Simulation summary

H/Si(110) with one H atop every surface Si atom, recoil ejection of H from the surface, PKA: outermost H with 1 H–Si bond to the surface, E_PKA = 3.803 eV, direction: outward normal, cell: 1.25 nm², temperature: 0 K, one trajectory / r2SCAN molecular dynamics / E_⊥(H) at t = 2.09 fs 2.84 eV / E_⊥(H) at t = 4.69 fs 1.46 eV / E_⊥(H) at t = 8.37 fs 0.65 eV / E_⊥(H) at t = 13.33 fs 0.33 eV
thermal ALD of Ru on Ru(0001) from Ru(Me-amd)2(CO)2, then O3, then H2, doses: 10 Pa for 2 s then 100 Pa for 10 s then 100 Pa for 10 s, with 5 s purges, Me-amd: N,N'-dimethylacetamidinate / a mean-field microkinetic model on r2SCAN+rVV10//rev-vdW-DF2 (worse than guessing on published processes) (remark: this model missed its lab check; the model has no sink for the precursor's carbon, so any that stays limits growth; no growth of Ru; that may be false, as this functional puts deposition too far uphill) / net number of Ru atoms deposited per unit area per cycle at 200 °C 0.013 atoms/nm²
CH₂C(ads) → CH₂(ads) + C(ads) on mixed-terminated (Al/Sc) Al₃Sc(111) / RPBE//rev-vdW-DF2 / forward barrier E_a,fwd, referenced to the adsorbed reactant 1.95 eV
gas-phase dissociative ionization e⁻ + BMe(OH2) → B(OH2) + CH3⁺ + 2 e⁻ / B2GP-PLYP-D3(BJ)//ωB97X-D3(BJ) (remark: not checked against measurements) / thermochemical threshold at 0 K 13.63 eV
clean (110) surface of molybdenum, surface Mo atom (bonded to 10 Mo, and to F of the adsorbate; 0.1 Å above the adsorbate-free surface's top heavy atom; one of 3 alike) beside intact adsorbed SiF4, surface coverage 0.89 nm⁻² / r2SCAN ΔSCF on r2SCAN+rVV10 geometries (remark: its lab check passed, but had no case like this; at best metastable, as a reacted form is lower) / binding energy E_b of the molybdenum 3d5/2 level with respect to the Fermi energy after calibration to one experimental line 227.91 eV / Mo 3d5/2 binding energy shift relative to the substrate peak 0.02 eV / initial-state contribution to the Mo 3d5/2 core-level shift relative to the substrate peak 0.15 eV / core-hole screening contribution to the Mo 3d5/2 BE shift relative to the substrate signal -0.13 eV
M-phase (P21/c) Hf₀.₅Zr₀.₅O₂ (1̄11) film with 5 layers of metal ions and vacuum on both sides, Hf and Zr alternating plane by plane, 2 surface O swapped one-for-one for NH on each side of a cell of area 44 Å² / one-shot HSE06 on r2SCAN+rVV10 orbitals and geometries (remark: not checked against measurements; sensitive to the arrangement of H; the k-mesh can miss a band edge) / IP (average of both sides) 6.19 eV / mean electron affinity of the two faces 1.31 eV / computed energy gap (counting any surface states) 4.87 eV
process NH₃(g) + e⁻ → NH₂(g) + H⁺(g) + 2e⁻ / B2GP-PLYP-D3(BJ)//ωB97X-D3(BJ) (remark: this method's mean absolute error is over its lab check's limit) / thermochemical threshold at 0 K 18.03 eV
gas-phase dissociation SiH(NHtBu) → SiH + NHtBu / ωB97M-V//ωB97X-D3(BJ) (remark: not checked against measurements) / bond strength (BDE, 0 K) 4.38 eV
elementary step CH₃OH* → CH₂OH* + H* at the Al/Ir-terminated (110) surface of IrAl / rev-vdW-DF2 (remark: not checked against measurements) / reaction energy for separately adsorbed reactants and products -0.30 eV
reaction MoOCl4* + SiH3* → MoOCl3* + SiH3Cl* on Mo/Si-terminated tetragonal MoSi2(110) / harmonic transition-state theory on RPBE//rev-vdW-DF2 (remark: the barrier may be too low, as DFT didn't follow the whole path) / log10 of the forward rate coefficient in s⁻¹ per surface site at 200 °C, for unit coverages of the reactants 9.1 / log10 of the forward rate coefficient in s⁻¹ per surface site at 300 °C, for unit coverages of the reactants 9.7 / log10 of the forward rate coefficient in s⁻¹ per surface site at 400 °C, for unit coverages of the reactants 10.2 / log10(k_rev/s⁻¹) at 300 °C, per site at unit coverages 5.2
an isolated pair of neutral Na and Se atoms, lowest electronic state found, the interaction energy over the bare nuclei's repulsion / scalar-relativistic r2SCAN (remark: not checked against measurements) / Coulomb screening function at an internuclear distance of 1.1 Å 0.00805 / Coulomb screening function at an internuclear distance of 1.2 Å 0.00593 / Coulomb screening function at an internuclear distance of 1.3 Å 0.00441 / Coulomb screening function at an internuclear distance of 1.4 Å 0.00326 / Coulomb screening function at an internuclear distance of 1.5 Å 0.00233 / Coulomb screening function at an internuclear distance of 1.6 Å 0.00158
amorphous ternary oxide containing indium and gallium in a mole ratio of 1 to 2, O atom (bonded to 1 In and 2 Ga; 3.99 Å from the defect) at an O vacancy holding one H (charge -1; as H on metal; the missing O was bonded to 4 Ga; nearest metals Ga at 1.7 Å, Ga at 2.0 Å, Ga at 2.2 Å, Ga at 2.2 Å and Ga at 3.3 Å) / HSE06 on r2SCAN geometries (remark: such values missed their lab check; a learned potential made the glass; it may ionize in a larger cell; metals trap two of the electrons, and in HSE06 such forms are almost never as stable as charge +1) / ¹⁷O quadrupolar coupling constant C_Q 4.97 MHz
Cu (Fm-3m), Si-F pair (Si on Cu's site and F on Cu's site), 108-site supercell / RPBE on rescaled r2SCAN geometries (remark: not checked against measurements; only an order of magnitude, with no vibrational entropy) / equilibrium log₁₀[c_pair/(c_1 c_2)] in dilute solution at 100 °C (c_1 and c_2 for unpaired atoms, all concentrations per host atom) 1.3 / equilibrium log₁₀[c_pair/(c_1 c_2)] in dilute solution at 400 °C (c_1 and c_2 for unpaired atoms, all concentrations per host atom) 0.8
monoclinic Ga₂O₃, carbon-for-oxygen substitution, Wyckoff 4i, first shell of 3 Ga, mean neighbour distance 1.87 Å, at the chemical-potential limit most favourable to the defect (C: 0 eV, O: -3.37 eV, zero = pure element) / r2SCAN with HSE06 band edges (remark: not checked against measurements) / E_form (E_F at midgap) 3.50 eV
SiF2 adsorbed on Ni/Si-terminated NiSi(111) / r2SCAN+rVV10//rev-vdW-DF2 (remark: the same calculation in rev-vdW-DF2 missed its lab check on binding energies; some starts fell apart, so it may be short-lived) / harmonic free energy of adsorption at 10 Pa and 200 °C -1.25 eV / harmonic free energy of adsorption at 10 Pa and 300 °C -1.00 eV / harmonic free energy of adsorption at 10 Pa and 400 °C -0.74 eV
gaseous MoH(CO)4⁺, singlet, cation of: tetracarbonylhydridomolybdenum / ωB97X-D3(BJ) / vibrational zero-point energy 1.124 eV